DFT results

[HSE06] gallium nitride (GaN), defect pair of a Fe substitutional on Ga and a Ge substitutional on Ga, charge +1, spin 5/2, about Cs symmetry, nucleus: Ga with 4 N at 1.93 to 1.99 Å, 3.18 Å from the atom with the most spin, mean of 2 alike (remark: the isotropic part lacks core polarization): ⁶⁹Ga principal hyperfine coupling constant (smallest in magnitude) = 5.43 MHz, ⁶⁹Ga A-tensor eigenvalue of intermediate magnitude = 6.20 MHz, largest-magnitude principal value of the ⁶⁹Ga hyperfine tensor = 8.95 MHz
[HSE06] β-Ga2O3 (C2/m), Cl on O's site next to Li on Ga's site, charge +1, spin 1, on the Ga site with 4 O at a mean 1.84 Å and the O site with 3 Ga at a mean 1.91 Å, about Cs symmetry, nucleus: Ga with 4 O at 1.82 to 1.89 Å, 1.89 Å from the atom with the most spin, mean of 2 alike (remark: the isotropic part lacks core polarization): ⁶⁹Ga principal hyperfine coupling constant (smallest in magnitude) = -35.1 MHz, ⁶⁹Ga A-tensor eigenvalue of intermediate magnitude = -36.7 MHz, largest-magnitude principal value of the ⁶⁹Ga hyperfine tensor = -37.3 MHz